crystal, space group, case, functional, remark, result
wurtzite AlN, P63mc, "Si on Al's site next to Ti on Al's site, charge 0, spin 1, about C1 symmetry, nucleus: Al with 4 N at 1.85 to 1.91 Å, 2.95 Å from the atom with the most spin", DFT-HSE06, the isotropic part lacks core polarization, ²⁷Al Fermi contact coupling A_iso 7.93 MHz; ²⁷Al anisotropic hyperfine constant b (A∥ = a + 2b) 0.41 MHz
beta-Si3N4, -, "selenium substituting for nitrogen, charge -2, spin 1/2, on the N site with 3 Si at a mean 1.74 Å, about C1 symmetry, nucleus: Si with 4 N at 1.71 to 1.74 Å, 3.02 Å from the atom with the most spin", r2SCAN on HSE06 geometries, this charge is never the stable one; the isotropic part lacks core polarization, Si-29 contact hyperfine constant -63.3 MHz; b(²⁹Si) (A∥ = a + 2b) -3.23 MHz
wurtzite GaN, -, "cadmium substituting for gallium complexed with boron substituting for gallium, charge -1, atom: N with 1 B at 1.57 Å, 2 Ga at 1.95 to 1.96 Å and 1 Cd at 2.21 Å, 1.6 Å from the defect", HSE06 ΔSCF on r2SCAN geometries, such values missed their lab check, N 1s core-level binding energy shift from the defect-free crystal -0.77 eV
NO(ads) on CO-precovered Ru(0001) with a CO areal density of 9.8 × 10^14 cm⁻², -, in-plane cell area 1.02 nm², optB88-vdW//rev-vdW-DF2, the same calculation in rev-vdW-DF2 missed its lab check on clean surfaces, binding energy to the surface (negative if bound) -2.50 eV; change in adsorption energy relative to the clean surface (positive = weaker binding) 0.29 eV
HfO2 in the antipolar Pbca structure with a cation-site Sn doping level of 6.25%, -, "ε_xx = ε_yy = +2% referred to the polar phase's (001) plane, this phase's own lowest-energy orientation, one SQS realization, Hf30Sn2O64", r2SCAN+rVV10, not checked against measurements, calculated E_gap (counting any defect levels) 4.40 eV
GeTe, R3m, "polar rhombohedral structure, in biaxial tension in (11-20), equal strains in the plane, free along its normal", HSE06 on r2SCAN geometries, "not checked against measurements; a rough estimate, from a coarse k-mesh; in r2SCAN an instability sets in before the peak", estimated ideal biaxial strength σ_max at ε_peak(r2SCAN) 3.70 GPa
non-crystalline In–Ga–Zn oxide with [In]:[Ga]:[Zn] = 10:1:1, -, "Ga atom (with a share of the trapped electrons; neighbours O at 1.89, 1.94, 1.98 and 2.06 Å; nearest metal In at 2.71 Å; 2.72 Å from the defect) at an O vacancy holding one H (charge -1; as H on metal; the missing O was bonded to 4 In; nearest metals In at 2.0 Å, In at 2.5 Å, In at 2.5 Å, Ga at 2.7 Å and In at 3.2 Å)", LAK on r2SCAN geometries, "such values missed their lab check; a learned potential made the glass; it may ionize in a larger cell; metals trap two of the electrons, and in HSE06 such forms are almost never as stable as charge +1; includes a lasting rearrangement of the glass", gallium-71 quadrupolar coupling C_Q 13.9 MHz; asymmetry η_Q of the quadrupole coupling tensor 0.39
monoclinic ZrO2, -, "titanium substituting for zirconium complexed with hafnium substituting for zirconium, charge -2, spin 1, about C1 symmetry, nucleus: O with 2 Zr at 1.98 to 2.06 Å and 1 Ti at 2.15 Å, 2.15 Å from the atom with the most spin", DD-PBE0 on HSE06 geometries, -, "isotropic ¹⁷O HFCC 3.20 MHz; axial component of the ¹⁷O hyperfine tensor, (A∥ − A_iso)/2 0.34 MHz; nuclear quadrupole coupling constant of ¹⁷O -0.57 MHz; spin-up minus spin-down electron count in the atom's Voronoi cell 0.040 electrons"
Mo3Al intermetallic, "Pm-3n, #223", "tantalum substituting for molybdenum, rich limits from the elemental reference phases or the onset of spontaneous vacancy formation, neglecting secondary compound phases", optB86b-vdW on r2SCAN geometries, not checked against measurements, "solution energy of Ta under Mo-rich conditions, relative to bulk Ta -0.10 eV; solution energy of Ta under Al-rich conditions, relative to bulk Ta -0.40 eV"
rutile SnO2, -, "interstitial magnesium atom, defect charge +2, conc. 1E20 cm-3, temp. 300 K, relaxation-time approx., w/o free-carrier scattering", PBEsol (partly with r2SCAN force constants) + T-matrix and Boltzmann transport, the same calculation in r2SCAN missed its lab check on dopants that give free carriers; the defect's scattering is probably a little low, ν at 50% cumulative κ_L 2.4 THz; phonon MFP at 50% thermal conductivity accumulation 66 nm
Cu(hfac)(cod)* → Cu(cyclo[CH2CH2CHCHCH2CHCHCH])(hfac)* + H* step on the aluminum-terminated θ-CuAl2(001) surface precovered with 3.8 C2H5 per nm², -, "1.83 nm² cell, cod: 1,5-cyclooctadiene, hfac: hexafluoroacetylacetonate", optB88-vdW//rev-vdW-DF2, "the same calculation in rev-vdW-DF2 missed its lab check on clean surfaces' barriers; the surface itself rearranges; the layer rearranges into a higher form than its reference, and a lower one may exist", energy of the activated complex relative to the reactant in the gas phase -1.38 eV
diamond cubic Si, Fd-3m, "Au on Si's site next to interstitial Li, net spin 2 μB at charge 0 and 1 μB at charge -1", DD-r2SCAN, the spin is unsure, mass-weighted structural difference ΔQ = (Σ m_i ΔR_i²)^½ between charge states 0 and -1 1.69 amu^½ Å; maximum displacement of any atom between the q = 0 and q = -1 geometries 0.08 angstrom
H adatom on Al/Ir-terminated IrAl(110) at an initial Cl coverage of 7.8 nm⁻², -, in-plane cell area 1.02 nm², rev-vdW-DF2, this method missed its lab check on clean surfaces, formation energy E_f with respect to gaseous H2 -0.29 eV; change in adsorption energy relative to the clean surface (positive = weaker binding) 0.33 eV
pseudomorphic Al0.25Ga0.75N/GaN(0001), -, N atom (bonded to 1 Al at 1.90 Å and 3 Ga at 1.95 to 1.96 Å; 3.2 Å from the defect's centre; 1.0 Å into the Al0.25Ga0.75N from the interface at the Ga face (0001) of GaN) at an N vacancy (charge 0; spin moment 1 μB; 1.0 Å into the Al0.25Ga0.75N from the interface at the Ga face (0001) of GaN) in a stack, PBEsol ΔSCF on HSE06 geometries, atoms' shifts narrowly missed their lab check; one small model of the interface; the alloy is an ordered stand-in; includes this model's interface dipole, "nitrogen 1s chemical shift excluding final-state screening, referred to the average photoemission line inside the GaN without the defect -0.11 eV; contribution of final-state effects to the nitrogen 1s XPS peak shift from the mean position inside the GaN without the defect -0.05 eV"
α-cristobalite SiO2(101) terminated by 4.9 non-geminal single silanol groups per nm², -, "reaction O-SiH2Me* + O3 → O-SiHMe(OOOH)* (oxidant's insertion; following O-H* + SiH3Me → O-SiH2Me* + H2; the grafted Si is bonded to one O of the surface), A = 1.63 nm² per surface cell", r2SCAN+rVV10, -, "q_B(reacting Si, TS) 2.89 e; q_B(reacting H, TS) -0.34 e"
bare wurtzite ZnO(10-10), -, "ordered monolayer of C6H6O (R-OH → RO* + H*, R = phenyl, H* on a surface anion), surface density 2.98 molecules per nm², 1 in each cell", BEEF-vdW on rev-vdW-DF2 geometries, this kind of calculation missed its lab check; such changes were mostly too negative, Φ_coated − Φ_uncoated (step in E_vac at zero band bending) -0.56 eV
"a single Bi adatom on bare CoSi2(111), ending in a Si-Co-Si trilayer", -, -, r2SCAN+rVV10, this method missed its lab check on metal adatoms, ΔE_ads from the free atom (negative = exothermic) -3.801 eV
rhombohedral LaAlO3, R-3c, Gd on La's site, DD-RSH-CAM, this charge state isn't settled, "nearest-neighbour Gd–O distance, charge state +2 2.34 angstrom; off-center distance of the Gd dopant, charge state +2 0.29 angstrom; nearest-neighbour Gd–O distance, charge state 0 2.41 angstrom; off-center distance of the Gd dopant, charge state 0 0.04 angstrom"
polar o-phase (Pca21) ZrO2 (111) film with 6 layers of metal ions and vacuum on both sides, -, "polar axis c, OH⁻ and H⁺ added on the positive and negative faces (1 × each), co-doped 2 Gd for Zr and 1 O vacancy per 46 Å² cell, dopants in the middle layers", r2SCAN on r2SCAN+rVV10 geometries, not checked against measurements; the doped film is only metastable; sensitive to the arrangement of H; its sign can depend on which middle layer the dopants took, doping-induced shift of the vacuum level at the positive polar face relative to that at the negative polar face 0.54 eV
"Al-doped GaP (F-43m, 7.7×10²⁰ cm⁻³, 3.12% of Ga sites substituted)", -, "without spin-orbit coupling, periodic arrangement of neutral dopant atoms, undoped bulk r2SCAN cell dimensions", DFT-r2SCAN, not checked against measurements, "energy of the L-point electron valley measured from the conduction-band edge, without doping 0.184 eV; conduction valley shift (E_L − E_c)_doped − (E_L − E_c)_undoped 0.021 eV; energy of the zone-centre electron valley measured from the conduction-band edge, without doping 0.486 eV; shift of the Γ-point conduction band valley relative to E_C after doping 0.040 eV"
alpha-Al2O3, "R-3c, #167", "carbon substituting for aluminum complexed with carbon substituting for aluminum, +4 charge state, C_i symmetry", DFT-r2SCAN, -, 2nd shortest C–O bond length at the defect 1.264 angstrom; shortest C–O bond length at the defect 1.264 angstrom; total magnetic moment (spin contribution) 2 Bohr magnetons
Ta4N5 (tantalum nitride), "I4/m, #87", "interstitial fluorine atom, HF and H2 partial pressures of 1 bar each, compound formation neglected", r2SCAN+rVV10 on rescaled r2SCAN geometries, not checked against measurements, base-10 logarithm of the solid solubility of fluorine at 100 °C in atoms per matrix atom -40.6; base-10 logarithm of the solid solubility of fluorine at 400 °C in atoms per matrix atom -24.7; base-10 logarithm of the solid solubility of fluorine at 800 °C in atoms per matrix atom -17.2
InAlP2, P-4m2, Ni on In's site, r2SCAN with HSE06 band edges, not converged with the cell's size; less sure for a partly filled d or f shell; a charge may not be stable; this method missed its lab check, charge-state transition level (0/+1) referenced to the VBM 0.05 eV; charge-state transition level (0/+1) under the CBM 2.21 eV
gaseous InF2(NH2), -, name: amidodifluoroindium, G0W0@ωB97X-D3(BJ)//ωB97X-D3(BJ), -, "ionization energy of occupied level 1, counted from the highest, degenerate levels grouped 10.9 eV"